r2SCAN meta-GGA gives Ca₃Pt₄Al₇ (C2/m, #12) a width of the energy range where the principal components of Re ε differ in sign of 0.00 eV and a mean imaginary dielectric constant ε₂ due to interband transitions at wavelengths of 800 to 2500 nm of 47.
r2SCAN+U predicts that CaLaNiO₄ (I4mm, #107) has a width of the energy range where the principal components of Re ε differ in sign of 0.30 eV and a mean imaginary dielectric constant ε₂ due to interband transitions at wavelengths of 800 to 2500 nm of 4.5.